When orthorhombic YScIr₂Ga₄ (Amm2) is calculated with r²SCAN, the width of the photon-energy range with hyperbolic dispersion is 0.00 eV and the mean imaginary dielectric constant ε₂ due to interband transitions at wavelengths of 800 to 2500 nm is 28.
When ZrNi9Zn2 (P4/mmm) is calculated with r²SCAN, the width of the photon-energy range with hyperbolic dispersion is 0.00 eV and the mean imaginary dielectric constant ε₂ due to interband transitions at wavelengths of 800 to 2500 nm is 51.
We ran r²SCAN on Y3HfIr4 (P4/mmm) and found that its width of the photon-energy range with hyperbolic dispersion is 0.00 eV and its mean imaginary dielectric constant ε₂ due to interband transitions at wavelengths of 800 to 2500 nm is 45.
We ran r²SCAN on orthorhombic SrLa₅Au₆ (Cmmm) and found that its width of the photon-energy range with hyperbolic dispersion is 0.00 eV and its mean imaginary dielectric constant ε₂ due to interband transitions at wavelengths of 800 to 2500 nm is 24.
When orthorhombic CaPt₅Si₂ (Immm) is calculated with r²SCAN, the width of the photon-energy range with hyperbolic dispersion is 0.00 eV and the mean imaginary dielectric constant ε₂ due to interband transitions at wavelengths of 800 to 2500 nm is 34.
When monoclinic Y₄Pt₂In₅ (P2/m) is calculated with r²SCAN, the width of the photon-energy range with hyperbolic dispersion is 0.00 eV and the mean imaginary dielectric constant ε₂ due to interband transitions at wavelengths of 800 to 2500 nm is 40.
When orthorhombic Y₂Au₃Al₄Si₂ (Cmmm) is calculated with r²SCAN, the width of the photon-energy range with hyperbolic dispersion is 0.00 eV and the mean imaginary dielectric constant ε₂ due to interband transitions at wavelengths of 800 to 2500 nm is 37.
We ran r²SCAN on rhombohedral RhCu₈Zn₆ (R-3) and found that its width of the photon-energy range with hyperbolic dispersion is 0.00 eV and its mean imaginary dielectric constant ε₂ due to interband transitions at wavelengths of 800 to 2500 nm is 45.
When trigonal Sc₄CSb₂N (P-3m1) is calculated with r²SCAN, the width of the photon-energy range with hyperbolic dispersion is 0.53 eV and the mean imaginary dielectric constant ε₂ due to interband transitions at wavelengths of 800 to 2500 nm is 32.
We ran r²SCAN on orthorhombic BaAg₄Ga₂ (Cmmm) and found that its width of the photon-energy range with hyperbolic dispersion is 0.00 eV and its mean imaginary dielectric constant ε₂ due to interband transitions at wavelengths of 800 to 2500 nm is 29.
We ran r²SCAN on Nb14WRh (Cmmm) and found that its width of the photon-energy range with hyperbolic dispersion is 0.00 eV and its mean imaginary dielectric constant ε₂ due to interband transitions at wavelengths of 800 to 2500 nm is 47.
When tetragonal Sc₂PdIn (P4/mmm) is calculated with r²SCAN, the width of the photon-energy range with hyperbolic dispersion is 0.00 eV and the mean imaginary dielectric constant ε₂ due to interband transitions at wavelengths of 800 to 2500 nm is 27.